Calculated properties

Li2WS4 (I-42m) by rev-vdW-DF2 => bulk modulus 14 GPa
Sn2SBr2 (R-3m) by r²SCAN+rVV10 => bulk modulus 24 GPa
BaCaAg2As2 (P-3m1) by PBEsol => bulk modulus 57 GPa
MnAu3Al (P21/m) by SevenNet-0 (machine-learned potential) => bulk modulus 123 GPa
LiHfIrSn (F-43m) by PBEsol => bulk modulus 159 GPa
NbPt2 (Fd-3m) by PBEsol (remark: doubtful: two programs disagree under PBEsol) => bulk modulus 269 GPa
Nb6AlGa (Amm2) by SevenNet-0 (machine-learned potential) => bulk modulus 161 GPa
Sc2W2BC2 (P1) by SevenNet-0 (machine-learned potential) => bulk modulus 133 GPa
Rb2SrCdBi2 (P-4m2) by PET-OMAD-S (machine-learned potential) => bulk modulus 17 GPa
InPd2SnBi (C2/m) by PBEsol => bulk modulus 90 GPa
Sc3In3Sb2S4 (P-1) by PET-OMat-S (machine-learned potential) => bulk modulus 42 GPa
LuGe (Cmcm), on the lattice of YGe by PBEsol => bulk modulus 65 GPa
La2TaPt4Si3 (P-4m2), constrained to the Ca2TaPt4Si3 lattice by PBEsol => bulk modulus 191 GPa
Ru5Au (P4/mmm) by PET-OMat-S (machine-learned potential) => bulk modulus 242 GPa
Pt3CuNi4 (Pmm2) by EAM (force field) => bulk modulus 195 GPa
Cu6S5Se (R3m) by PET-OMAD-S (machine-learned potential) => bulk modulus 90 GPa